First-principles data

r2SCAN meta-GGA gives InPbTe2 [P4/mmm] (remark: doubtful) a mean Fermi velocity of 5.795 10⁵ m/s.
HSE06 hybrid DFT gives yttrium bismuthide [Pm-3m, #221] (at the lattice parameters of ScBi) (remark: doubtful) a mean Fermi velocity of 4.131 10⁵ m/s.
AM05 gives copper antimony ditelluride [Cmmm, #65] (remark: doubtful) a mean Fermi velocity of 7.334 10⁵ m/s.
r2SCAN-L gives triniobium aluminide [P4/mmm, #123] (remark: doubtful) a mean Fermi velocity of 3.331 10⁵ m/s.
r2SCAN meta-GGA gives WRhNi2 intermetallic [I4/mmm, #139] ((100) in-plane biaxial strain of -1.5%) a mean Fermi velocity of 3.430 10⁵ m/s, an energy relative to the unstrained cell of 5.641 meV/atom and a mean in-plane stress, positive in tension of -5.014 GPa.
rev-vdW-DF2 gives BaSn2 intermetallic [P6/mmm, #191] (remark: doubtful) a mean Fermi velocity of 5.850 10⁵ m/s.
HSE06 hybrid DFT gives Ti3Sn intermetallic [Pm-3m, #221] ((001) in-plane biaxial strain of +0.8%) a mean Fermi velocity of 2.255 10⁵ m/s, an energy relative to the unstrained cell of 0.813 meV/atom and a mean in-plane stress, positive in tension of 0.737 GPa.
HSE03 gives α-Hg [R-3m] (remark: doubtful) a mean Fermi velocity of 14.31 10⁵ m/s.
r2SCAN meta-GGA predicts that Au2InBi intermetallic [P4/mmm, #123] (uniaxial strain ε = -2.25% along [100]) (remark: doubtful) has a mean Fermi velocity of 10.25 10⁵ m/s.
r2SCAN meta-GGA predicts that HfPo [P63/mmc, #194] (remark: doubtful) has a mean Fermi velocity of 4.079 10⁵ m/s.
vdW-DF-C09 predicts that NaBi intermetallic [P63/mmc, #194] has a mean Fermi velocity of 4.045 10⁵ m/s.
DFT-LDA predicts that divanadium carbide [P-3m1, #164] (remark: doubtful) has a mean Fermi velocity of 2.079 10⁵ m/s.
HSE06 hybrid DFT gives AlB2-type BaGa2 [P6/mmm] (remark: doubtful) a mean Fermi velocity of 4.066 10⁵ m/s.
DFT (PBEsol) gives Ba2IrAu intermetallic [R3m, #160] ((0001) in-plane biaxial strain of +2.4%) a mean Fermi velocity of 2.223 10⁵ m/s, an energy relative to the unstrained cell of 12.17 meV/atom and a mean in-plane stress, positive in tension of 2.236 GPa.
OFR2 gives TiMo intermetallic [Fd-3m, #227] (remark: doubtful) a mean Fermi velocity of 3.807 10⁵ m/s.
DFT (PBEsol) predicts that Pt2CuGa intermetallic [P4/mmm, #123] (remark: doubtful) has a mean Fermi velocity of 5.183 10⁵ m/s.
DFT (PBEsol) predicts that AsCu3 [Pm-3m] (remark: doubtful) has a mean Fermi velocity of 9.182 10⁵ m/s.
DFT (PBEsol) gives Pd2CuIn intermetallic [P4/mmm, #123] (remark: doubtful) a mean Fermi velocity of 6.204 10⁵ m/s.
DFT-LDA predicts that vanadium ditelluride [R3m, #160] (at 1 gigapascals) has a mean Fermi velocity of 2.121 10⁵ m/s.
DFT (PBEsol) gives indium [P63/mmc, #194] (remark: doubtful) a mean Fermi velocity of 13.05 10⁵ m/s.
DFT-LDA gives Ir3Au [I4/mmm] (on the lattice of Ir3Rh) (remark: doubtful) a mean Fermi velocity of 4.152 10⁵ m/s.
r2SCAN meta-GGA gives L12 Rh3Ti a mean Fermi velocity of 4.241 10⁵ m/s.
SCAN predicts that titanium molybdenum nitride (TiMoN2) [P-3m1, #164] (remark: doubtful) has a mean Fermi velocity of 3.465 10⁵ m/s.
TASK gives 3R-NbS2 [R3m] (+3% uniaxial strain along [11-20]) a mean Fermi velocity of 2.260 10⁵ m/s.